Computed values

| crystal | case | method | remark | pristine-wall migration barrier for the same area of wall [eV] |
|---|---|---|---|---|
| aluminum replacing hafnium paired with a vacancy of oxygen at the 180-degree domain wall on (100) in polar orthorhombic (Pca21) Hf0.5Zr0.5O2 | tetragonal pattern: kept, polar layers: in register, cation order: alternating planes along c, defect charge: +1, positions in nonpolar parent cell: (0, 0, 0) and (0.25, -0.25, 0.25), O site coordination: 3, wall area per defect: 51 Å², wall motion path: O stays in its cation tetrahedron | r2SCAN+rVV10 | not checked against measurements; depends on the cell's width | 0.281 |